Simulation summary

r²SCAN+rVV10 predicts that OTe [P4₂/mnm] has a net magnetic moment μ of 0.00 μB per atom.
r2SCAN meta-GGA predicts that Th2BeSi [Amm2] (remark: the magnetic order is undecided) has a net magnetic moment μ of 0.09 μB per atom.
r2SCAN meta-GGA predicts that YInTiO5 [Pbam] has a net magnetic moment μ of 0.00 μB per atom.
r²SCAN+U gives CaF₇NiY [Pmn2₁] a net magnetic moment μ of 0.00 μB per atom.
r2SCAN meta-GGA predicts that AlF₂MgO₄P [Pna2₁] has a net magnetic moment μ of 0.00 μB per atom.
r2SCAN meta-GGA gives Mg2Ga2O3 [C2/m] a net magnetic moment μ of 0.00 μB per atom.
r²SCAN+rVV10 gives BrSV [Pmmn] a net magnetic moment μ of 0.67 μB per atom.
r²SCAN+U predicts that C₂MnO₆Sr [P6₃/mmc] has a net magnetic moment μ of 0.00 μB per atom.